First-principles data

At the PBEsol level, SrCa2F6 in P-3m1 (-2.4% biaxial strain in the (0001) plane) shows a strain-induced change in total energy of 6.733 meV per atom and a ⟨σ<sub>∥</sub>⟩ (tension positive) of -3.245 GPa.